MgZn7Se8 (space group F-43m), interstitial Na, an ordered alloy; r2SCAN meta-GGA; Bader charge of the Na atom in charge state +1: 0.82 e